DFT results

MgNTi3 (space group R-3m, no. 166), Zr at the Ti position, sublattice concentration 1/21 by SG4 => DOS within ~0.4 eV of E_F 0.742 states/eV per atom
In2Al (space group Fddd), (010) surface, 4.8 Å film by DFT-PBEsol => DOS within ~0.2 eV of E_F 0.563 states/eV per atom
MgPdGa (space group P-6m2), neutral Ga-on-Pd antisite, 36-atom cell, from the pure elements by DFT-PBEsol (remark: doubtful) => ΔE_f 1.25 eV
As2Ga5N2P (space group R3m, no. 160) by mBEEF => calculated E_LUMO − E_HOMO 0.000 eV
LiSr2AgO4 (space group P4/mmm), neutral Li vacancy, 32-atom cell by DFT-PBEsol (remark: doubtful) => total spin moment per cell 0.324 μB, highest spin magnetic moment among all atomic sites 0.043 μB
C3Nb2Ta3Ti (space group P3m1, no. 156), neutral C-site vacancy (site 1 of 3), 36-site supercell, all Δμ = 0 relative to the elemental phases by DFT-HSE06 (remark: doubtful: it includes the strain energy of another functional's geometry) => ΔE_f 3.48 eV
O2ScSn (space group R-3m, no. 166), (11-20) surface, d_slab = 9.6 Å by DFT-r2SCAN => DOS within ~0.2 eV of E_F 0.099 states/eV per atom
ordered Cd0.25Zn0.5Hg0.25Se (space group I-4, no. 82) by DFT-PBEsol => average electron effective mass 0.04 mₑ
Mg2InAl3O8 (space group C2/m), neutral Al vacancy (4-fold site), 28-atom cell by LAK => total spin moment per cell 3 μB, highest spin magnetic moment among all atomic sites 0.725 μB
GePt8 (space group I4/mmm, no. 139), (1 0 0) surface, d_slab = 8.3 Å by DFT-PBEsol => DOS within ~0.2 eV of E_F 1.374 states/eV per atom
GeHfTi (space group P4/nmm, no. 129) by optB88-vdW => DOS within ~0.4 eV of E_F 0.788 states/eV per atom
RuTaV2 (space group F-43m, no. 216), (1 1 0) surface, d_slab = 4.3 Å by DFT-PBEsol => surface energy σ 2.80 J m⁻²
orthorhombic CaFeO3, (1 0 0) surface, d_slab = 7.9 Å by DFT-r2SCAN => DOS within ~0.2 eV of E_F 0.097 states/eV per atom, electron spin polarization in an energy window around E_F 99.20 %, highest spin magnetic moment among all atomic sites 3.341 μB
Hf6CuZn5 (space group C2/m), neutral Hf-on-Zn antisite (site 3 of 3), 24-atom cell by DFT-r2SCAN => average displacement of first-nearest-neighbor atoms away from the defect site 0.060 Å, largest displacement magnitude among host-lattice atoms 0.105 Å
Ba3Ta2O7 (space group I4/mmm), neutral C interstitial, 24-atom cell, from the pure elements by TM (remark: doubtful: it includes the strain energy of another functional's geometry) => ΔE_f 2.26 eV
FeTi2O5 (space group Cmcm), P substituting for O (next to 1 Fe and 3 Ti), 1 in 30 by DFT-HSE06 (remark: doubtful) => calculated largest spacing between adjacent energy levels near the Fermi level 0.923 eV
HfPt8 (space group I4/mmm, no. 139) by DFT-HSE06 => DOS within ~0.4 eV of E_F 0.692 states/eV per atom
Ba2In2O5 (space group C2/m, no. 12), Mg at the In position, sublattice concentration 1/8 by DFT-HSE06 => cell parameter a 11.81 Å, b-axis length 4.297 Å, cell parameter along the c axis 6.360 Å, mean distance between the dopant and its 5 nearest neighbours 2.064 Å, per-atom volume change ΔV/V_0 -1.199 %
N2TaY (space group P63/mmc, no. 194), (11-20) surface, d_slab = 6.3 Å by PET-MAD-S 1.6 (machine-learned potential) => surface energy σ 2.35 J m⁻²
HfIn4O12Sn2 (space group P1, no. 1) by r2SCAN+rVV10 (remark: doubtful: it includes the strain energy of another functional's geometry) => formation energy -2.26 eV/atom
Ag5Al4Cu (space group Pm, no. 6), neutral Ag-on-Al antisite defect (site 4 of 4), 40-atom supercell by DFT-r2SCAN => average displacement of first-nearest-neighbor atoms away from the defect site 0.029 Å, largest displacement magnitude among host-lattice atoms 0.080 Å
H2ILa (space group R-3m, no. 166), freestanding sheet, 1-layer by r2SCAN+D3(BJ) => electron affinity (EA) 3.74 eV
Ca5Zn4Ge, (110) film, about 10 Å thick (on the ordered crystal's own axes) by DFT-PBEsol => cell parameter a 5.058 Å, b-axis length 18.23 Å, average nearest-neighbor distance 2.984 Å, thickness d from the bottommost to the topmost atom 8.057 Å
AgInMg14 (space group P4/mmm, no. 123), neutral Mg-site vacancy (site 2 of 5), 32-atom supercell by DFT-r2SCAN => DOS within ~0.4 eV of E_F 0.414 states/eV per atom